Simulation summary

* In2Al4Te3Se3, isolated sheet: GGA-PBEsol enthalpy of mixing from the two-dimensional end members In2TeSe and Al2TeSe of the same structure type 1.861 meV/atom
* InAl5Te3Se3, isolated sheet: PBE+D3(BJ) (remark: doubtful: it includes the strain energy of another functional's geometry) enthalpy of mixing from the two-dimensional end members In2TeSe and Al2TeSe of the same structure type 5.866 meV/atom
* AlIn5Te3Se3, sheet: GGA-PBEsol enthalpy of mixing from the two-dimensional end members In2TeSe and Al2TeSe of the same structure type -5.868 meV/atom